| Compound | Space group | Case | Functional | Remark | Result |
|---|---|---|---|---|---|
| Mn3Al2B2 | Cmmm | (100) surface, 5.7 Å film | DFT-PBEsol | doubtful: the cells may differ in a second way, such as a distortion that only some of them made, so their differences needn't come from the stated change | work function 4.09 eV |
| Sn2SiGe3 | I-4m2 | - | DFT-PBEsol | without LO-TO splitting | highest zone-center phonon frequency 355 cm⁻¹ |
| Nb2Cr3Fe | R-3m, No. 166 | scandium substituting for niobium (Sc_Nb), 1 in 8 | DFT-HSE06 | doubtful: it includes the strain energy of another functional's geometry | substitution energy 0.50 eV |
| TiRu6Si5 | C2/m, No. 12 | - | DFT-HSE06 | - | density of states within about 0.4 eV of the Fermi level 0.091 states/eV per atom |
| HgSbP | P3m1 | (11-20) surface, 3.8 Å film | DFT-PBEsol | - | calculated smallest direct gap 0.742 eV |
| CoPd2 | Immm | (010) surface, 9.2 Å film | DFT-r2SCAN | - | net magnetic moment 0.93 μB per atom |
| Pt4Ni3Al2 | C2/m, No. 12 | gold substituting for platinum (Au_Pt) (next to 4 Al, 4 Ni and 4 Pt), 1 in 16 | DFT-r2SCAN | - | density of states within about 0.4 eV of the Fermi level 0.944 states/eV per atom |
| Sc4Ag2ZnAl | R-3m, No. 166 | neutral aluminum-site vacancy (V_Al), 32-atom cell, from the pure elements | DFT (LDA) | doubtful: it includes the strain energy of another functional's geometry | formation energy 2.08 eV |
| Ba2O | P4/nmm, No. 129 | (100) surface plane, 10.1 Å film | DFT-r2SCAN | - | surface energy 0.28 J/m² |
| Hf4ZrCN4 | I4mm, No. 107 | sulfur substituting for nitrogen (S_N) (site 1 of 4), 1 in 20 | DFT-HSE06 | - | density of states within about 0.4 eV of the Fermi level 0.225 states/eV per atom |
| Rh8PbGe5Si2 | P1, No. 1 | middle pair | DFT-PBEsol | doubtful: the reference from which the result counts may be unsound | interaction energy of the pair (negative for attraction) 0.122 eV |
| chalcopyrite copper gallium diselenide | I-42d, No. 122 | hafnium substituting for copper (Hf_Cu), 1 in 8 | vdW-DF2 | doubtful: it includes the strain energy of another functional's geometry | substitution energy 0.50 eV |
| CaPt3PdB | P6/mmm | neutral B vacancy, 36-atom cell, from the pure elements | r2SCAN+SOC | - | formation energy 1.05 eV |
| Sc2PBi | R3m | - | PET-OMAD-S (machine-learned potential) | - | elastic constant C44 46.43 GPa; Poisson's ratio (Hill average) 0.313; longitudinal speed of sound in a polycrystal 4.416 km/s; transverse speed of sound in a polycrystal 2.302 km/s; elastic Debye temperature 274.6 K |
| BaSr2FeO5 | - | (010) film, about 12 Å thick (on the ordered crystal's own axes), with S for the outermost O | DFT-PBEsol | - | largest spin moment on one atom 3.205 μB |
| La2Hf3O9 | I23, No. 197 | vanadium substituting for hafnium, 1 in 6 | DFT-r2SCAN | - | lattice constant a 9.340 Å; mean distance from the doped site to its 6 nearest neighbours 1.963 Å; change in volume per atom -2.255 % |
| HfZr3S6 | C2/m, No. 12 | (010) surface plane, 21.3 Å film | optB88-vdW | doubtful: it includes the strain energy of another functional's geometry | surface energy 0.88 J/m² |
| B2 cobalt aluminide | - | - | DFT-PBEsol | - | density of states within about 0.4 eV of the Fermi level 0.498 states/eV per atom |
| Pb2CdO2BrCl | P-1, No. 2 | - | optB86b-vdW | doubtful: it includes the strain energy of another functional's geometry | energy of mixing from Pb2CdO2Cl2 and Pb2CdO2Br2 in the C2/m structure 1.756 meV/atom |
| α-La2W2O9 | - | tantalum substituting for tungsten (Ta_W) (5-fold site), 1 in 4 | optB88-vdW | - | calculated widest gap near the Fermi level 2.596 eV; calculated gap between filled and empty levels 0.656 eV |
| zinc metasilicate | Ibam, No. 72 | arsenic substituting for zinc (As_Zn), 1 in 8 | DFT-PBEsol | - | substitution energy 3.77 eV |
| In4AsSb3 | P-1, No. 2 | neutral antimony antisite on the arsenic site (Sb_As), 32-atom cell | DFT (LDA) | - | density of states within about 0.4 eV of the Fermi level 0.556 states/eV per atom |
| In3GaV4O16 | C2, No. 5 | - | DFT-r2SCAN | - | hole mass (harmonic mean over directions) 1.275 m_e; energy of mixing from InVO4 and GaVO4 in the P2/c structure 11.81 meV/atom |
| Y2ScRh3 | P4/mmm, No. 123 | cadmium substituting for scandium (Cd_Sc), 1 in 4 | SevenNet-0 (machine-learned potential) | - | substitution energy 1.59 eV |